Simulation summary

With TPSS, we obtain for the neutral H interstitial in fcc Pd (vs. pure elements, 27 atoms/cell) (remark: doubtful: it includes the strain energy of another functional's geometry) an energy of formation of 0.05 eV.

Calculations on the neutral W vacancy in C1 Mo1 Si1 W1 in P3m1 (vs. pure elements, 36 atoms/cell) with r2SCAN yield an energy of formation of 3.08 eV.

Calculations on the neutral Hf vacancy in Hf1 O4 Sn1 in P-421m (vs. pure elements, 48 atoms/cell) with PBE (remark: doubtful: it includes the strain energy of another functional's geometry) yield an energy of formation of 17.44 eV.

With PBE, we obtain for a neutral Ga-on-Al antisite defect (site 1 of 3) in Al3 Ga2 In1 N6 in P3m1 (vs. pure elements, 36 atoms/cell) an energy of formation of 1.79 eV.